Simulation summary

With BLYP, we obtain for Zr6ON3 (space group R3) (remark: doubtful: it includes the strain energy of another functional's geometry) a mixing enthalpy with respect to R-3c Zr₃O₂ and R-3c Zr₃N₂ of -13.70 meV atom⁻¹. Calculations on Zr₃ON (space group R3c, rhombohedral) with BLYP (remark: doubtful: it includes the strain energy of another functional's geometry) yield a mixing enthalpy with respect to R-3c Zr₃O₂ and R-3c Zr₃N₂ of -9.084 meV atom⁻¹. With HSE06, we obtain for Zr₆O₃N (space group R3, rhombohedral) (remark: doubtful: it includes the strain energy of another functional's geometry) a mixing enthalpy with respect to R-3c Zr₃O₂ and R-3c Zr₃N₂ of -12.91 meV atom⁻¹.